DFT results

crystal  symmetry  case  method  result
GeC5  P3m1, #156  (11-20) slab, thickness t = 8.3 Å  DFT (PBEsol)  computed Eg (direct) 0.696 eV
K3Pb  Pm-3m  -  MACE-MPA-0 (machine-learned potential)  mixing energy relative to K and Pb in the Fm-3m structure -14.64 meV/atom
Al3GaAs4  P-43m  -  GFN1-xTB (tight binding)  ω_max(Γ) of the simulation cell 339.5 cm^-1; mixing enthalpy with respect to F-43m GaAs and F-43m AlAs -22.57 meV/atom
yttrium niobate (YNbO4)  P2/c, #13  (001) slab, thickness t = 5.3 Å  HSE06@PBE  conduction band minimum below the vacuum level 2.40 eV
SnSe2O6  Pa-3, #205  Ge atom occupying a Sn lattice site (GeSn), substitution level 1/4  PBE0@PBE  computed largest energy gap near the Fermi level 5.512 eV; computed E_gap (HOMO-LUMO) 5.512 eV
W2GeSi3  Amm2  (010) surface, 9.1 Å film  DFT (PBE)  vacuum work function 4.37 eV
Au2SiP2  Cmcm, #63  -  PET-OMat-S (machine-learned potential)  V/N 20.0 Å3/atom
germanium disulfide (GeS2)  P42/nmc, #137  -  PBEsol+D3  conduction-band effective mass 0.20 mₑ
Co  -  (110) film, about 9 Å thick  DFT (PBEsol)  density of states within about 0.2 eV of the Fermi energy 1.134 states/eV per atom; spin polarization around the Fermi energy -71.19 %; largest local magnetic moment (spin contribution) 1.823 μB
MnNa5O4  Pmn21, #31  -  DFT (PBE)  a-axis lattice constant 7.850 Å; b-axis lattice constant 6.068 Å; length of lattice vector c 5.881 Å
aluminum nitride (AlN)  -  Sn atom occupying an Al lattice site (SnAl), substitution level 1/18  r2SCAN meta-GGA  total spin magnetic moment of the cell 0.994 μB; largest local magnetic moment (spin contribution) 0.177 μB
Ta2HfC3  P-3m1, #164  -  DFT-LDA  density of states within about 0.2 eV of the Fermi energy 0.277 states/eV per atom
IGZO (InGaZnO4)  R3m, #160  Al atom occupying a Zn lattice site (AlZn), substitution level 1/4  DFT (PBEsol)  energy of substitution -2.88 eV
Sn2HfSe6  C2/m, #12  sheet, 2-layer  DFT-LDA  ionization energy 6.03 eV
HfGe2SiO8  P2  neutral Ge vacancy (site 2 of 2), 24-atom cell  DFT (PBE)  average displacement of first-nearest-neighbor atoms away from the defect site 0.155 Å; max. displacement of host atoms 0.261 Å
θ-CuAl2  I4/mcm, #140  (101) slab, thickness t = 9.4 Å  DFT (PBE)  density of states within about 0.2 eV of the Fermi energy 0.392 states/eV per atom